Relaxed structures from a DFT study of these cases:
- bulk polar (Pca21) Hf0.5Zr0.5O2; ordered alloy, stress-free
- bulk rock-salt TiN; stress-free
- a shorted capacitor of polar (Pca21) Hf0.5Zr0.5O2 (001) between Ti-ended TiN(111) electrodes; 8 cation planes thick, ordered alloy, rock-salt TiN strained to fit the film, abrupt single-domain model

They can include metastable forms, forms that only their symmetry keeps from distorting, and reference structures, such as a clean host or a free molecule. Many lattices were held, and may come from another functional. Learned potentials proposed many of the starting structures, and made any amorphous part.

A periodic stack of film and electrode (24 Hf, 30 N, 97 O, 40 Ti and 24 Zr atoms), relaxed in r2SCAN+rVV10 with its third lattice vector free:
215
Lattice="5.2453 0 0 0.0046 15.1053 0 0.8067 -7.4809 29.9642" pbc="T T T"
Hf 5.206 9.881 0.005
Zr 2.599 12.545 0.045
O 0.821 1.475 0.705
O 3.482 5.909 0.681
O 0.852 6.545 0.736
O 3.444 0.806 0.801
O 3.502 10.945 0.799
O 0.863 11.505 0.775
O 4.098 3.467 1.044
O 1.463 3.903 1.057
O 4.123 8.526 1.119
O 1.472 13.928 1.111
O 1.484 8.919 1.221
O 4.146 13.576 1.189
Hf 0.209 2.501 2.406
Zr 2.833 4.875 2.404
Zr 2.844 -0.171 2.494
Hf 0.243 7.553 2.474
Zr 2.852 9.905 2.507
Hf 0.231 12.576 2.474
O 4.594 0.855 3.237
O 1.946 1.521 3.177
O 4.595 5.879 3.187
O 1.968 6.547 3.203
O 1.99 11.597 3.219
O 4.626 10.904 3.251
O 3.884 3.509 3.65
O 1.243 3.876 3.655
O 3.916 8.524 3.716
O 3.912 13.559 3.735
O 1.257 13.943 3.716
O 1.271 8.908 3.753
Hf 5.133 -0.181 5
Zr 2.512 2.497 4.96
Hf 5.138 4.849 4.951
Zr 2.52 7.531 5.007
Hf 5.148 9.887 5.018
Zr 2.525 12.576 5.02
O 3.369 0.787 5.681
O 0.754 1.506 5.708
O 3.396 5.834 5.693
O 0.759 6.526 5.734
O 3.389 10.864 5.719
O 0.768 11.563 5.757
O 4.102 3.48 6.215
O 1.455 3.876 6.211
O 4.096 -1.558 6.272
O 1.448 -1.161 6.263
O 4.1 8.515 6.27
O 1.461 8.9 6.28
Zr 2.855 -0.168 7.528
Hf 0.23 2.511 7.498
Zr 2.844 4.85 7.496
Hf 0.237 7.551 7.525
Zr 2.853 9.904 7.541
Hf 0.241 12.593 7.54
O 4.629 0.806 8.206
O 2.008 1.562 8.169
O 1.98 6.558 8.244
O 2 11.61 8.242
O 4.593 5.883 8.256
O 4.623 10.896 8.272
O 3.931 -1.548 8.802
O 1.284 -1.144 8.803
O 3.915 3.498 8.753
O 1.27 3.897 8.754
O 3.921 8.532 8.808
O 1.279 8.913 8.813
Zr 2.515 2.495 10.03
Hf 5.14 4.86 10.017
Zr 2.527 -2.502 10.074
Hf 5.12 -0.184 10.06
Zr 2.532 7.531 10.06
Hf 5.144 9.875 10.061
O 0.7 1.573 10.622
O 3.351 0.775 10.69
O 3.401 5.855 10.795
O 0.767 6.534 10.815
O 3.41 10.881 10.804
O 0.785 11.553 10.775
O 4.069 -1.549 11.343
O 1.434 -1.155 11.331
O 4.08 3.507 11.264
O 1.433 3.92 11.29
O 4.119 8.51 11.354
O 1.474 8.892 11.356
Hf 5.463 -2.562 12.547
Hf 5.48 2.517 12.479
Zr 2.83 -0.147 12.64
Zr 2.86 4.814 12.574
Hf 5.522 7.541 12.6
Zr 2.888 9.875 12.603
O 2.054 1.709 12.97
O 4.763 0.734 13.117
O 4.648 10.825 13.347
O 4.599 5.863 13.371
O 1.978 6.509 13.401
O 1.977 11.537 13.362
O 3.963 -1.751 13.846
O 1.2 -1.221 13.818
O 4 3.409 13.785
O 1.341 3.864 13.878
O 3.999 8.469 13.912
O 1.359 8.908 13.914
O 2.953 0.339 14.779
Hf 4.937 -0.235 15.01
Zr 2.514 2.39 15.032
Zr 2.45 -2.449 15.104
Hf 5.178 4.828 15.069
Hf 5.136 9.854 15.139
Zr 2.532 7.574 15.192
O 0.769 1.254 15.945
O 3.825 -3.855 16.033
O 1.164 -3.85 16.085
O 3.826 3.773 16.145
O 1.229 6.153 16.089
O 3.883 6.243 16.138
O 1.033 -1.377 16.285
O 1.234 3.628 16.416
O 1.212 8.723 16.45
O 3.873 8.755 16.428
O 3.736 -1.33 16.528
O 3.459 1.476 16.778
Zr 2.187 0.068 17.291
Hf 5.087 -2.761 17.416
Hf 5.205 7.326 17.409
Hf 5.009 2.653 17.491
Zr 2.531 4.988 17.485
Zr 2.547 10.044 17.571
O 0.744 -4.344 18.68
O 3.4 -3.117 18.678
O 0.809 1.327 18.711
O 0.69 -1.507 18.85
O 3.34 3.097 18.764
O 3.261 -0.045 18.991
Ti 4.211 -4.544 20.035
Ti 1.641 3.046 20.03
Ti 4.192 4.569 19.989
Ti 1.537 6.115 20.006
Ti 1.585 -3.023 20.099
Ti 4.171 -1.526 20.139
Ti 4.153 1.506 20.116
Ti 4.139 7.58 20.077
Ti 1.498 9.139 20.074
Ti 1.51 -0.006 20.173
N 5.047 6.081 21.127
N 2.388 7.603 21.131
N 2.44 -4.517 21.209
N 5.068 -3.017 21.206
N 2.417 -1.507 21.249
N 5.019 -0.006 21.246
N 2.423 1.522 21.213
N 5.077 3.028 21.155
N 2.438 4.563 21.155
N 5.016 9.083 21.187
Ti 0.664 4.559 22.319
Ti 3.292 6.063 22.323
Ti 0.652 -4.505 22.4
Ti 3.313 -3.013 22.412
Ti 0.686 -1.504 22.434
Ti 3.315 0.014 22.413
Ti 0.689 1.525 22.39
Ti 3.308 3.05 22.359
Ti 0.675 7.572 22.354
Ti 3.283 9.084 22.371
N 4.171 -4.516 23.639
N 1.557 -3.012 23.646
N 4.178 1.526 23.62
N 1.563 3.039 23.591
N 4.184 4.557 23.567
N 1.543 6.068 23.582
N 4.158 7.581 23.598
N 1.541 9.09 23.614
N 4.176 -1.503 23.653
N 1.549 0.018 23.653
Ti 5.042 3.032 24.838
Ti 2.429 4.567 24.796
Ti 5.016 6.073 24.806
Ti 2.417 7.573 24.836
Ti 5.05 -6.023 24.851
Ti 2.429 -4.516 24.879
Ti 5.042 -3.012 24.907
Ti 2.431 -1.489 24.9
Ti 5.051 0.014 24.904
Ti 2.438 1.519 24.869
N 3.327 3.053 25.99
N 0.709 4.554 25.973
N 3.284 6.058 25.994
N 5.884 7.58 26.039
N 3.274 -6.025 26.053
N 5.947 -4.507 26.071
N 3.319 -3.02 26.12
N 5.911 -1.482 26.094
N 3.296 0.017 26.086
N 5.915 1.522 26.074
Ti 1.608 3.043 27.09
Ti 4.211 4.55 27.062
Ti 1.549 6.078 27.096
Ti 1.482 -6.011 27.193
Ti 4.217 -4.568 27.175
Ti 1.574 -2.977 27.165
Ti 4.181 -1.501 27.214
Ti 1.573 0.018 27.236
Ti 4.13 1.555 27.208
Ti 4.081 7.564 27.16
O 5.125 3.133 28.276
O 2.499 4.58 28.259
O 5.034 -6.168 28.43
O 2.254 7.502 28.435
O 2.261 1.616 28.542
O 4.92 6.085 28.49
Zr 3.364 -5.035 29.904
Hf 5.983 -2.54 29.93
Zr 3.337 0.043 29.91
Hf 5.903 7.527 29.871
